Simulation summary

[DFT-PBEsol] Cs₂SrMnBr₆ (space group P-3m1, No. 164): modulus of rigidity (Hill average) = 5.49 GPa, Young's modulus (Voigt–Reuss–Hill average) = 13.81 GPa, C11 = 19.48 GPa, C12 = 6.41 GPa, C13 = 2.44 GPa, C33 = 23.95 GPa
[PET-OMAD-S (machine-learned potential)] MgYCu₃Ag (space group R3m, No. 160): modulus of rigidity (Hill average) = 42.61 GPa, Young's modulus (Voigt–Reuss–Hill average) = 111.0 GPa, C11 = 153.6 GPa, C12 = 63.11 GPa, C13 = 63.25 GPa, C33 = 159.4 GPa